| Crystal | Case | Theory | Remark | Passivation reaction energy referenced to F₂ molecules, with the Fermi level at mid-gap of amorphous InGaZnO₄ (negative = exothermic) [eV] | ΔE of the reaction defect + HF → passivated defect + 1/2 H₂ at E_F = midgap of amorphous InGaZnO₄ (ΔE < 0 exothermic) [eV] |
|---|---|---|---|---|---|
| an O vacancy with added F near the interface of amorphous Al2O3 on amorphous InGaZnO4 | 2.0 Å into the amorphous Al2O3 from interface 1 | HISS | one site in one model; a lower structure may be missing; not checked against measurements | -4.01 | -0.97 |
| an O vacancy with added F near the interface of amorphous SiO2 on amorphous InGaZnO4 (model 2) | 0.5 Å into the amorphous InGaZnO4 from interface 1 | r2SCAN meta-GGA | one site in one model; includes a wider rearrangement of the stack; a lower structure may be missing; not checked against measurements | -4.20 | -1.38 |